DFT results

According to r²SCAN, Sb substituting for Te in CsRbHgTe [F-43m] (1 in 8) has a ΔE_sub of 2.5 eV.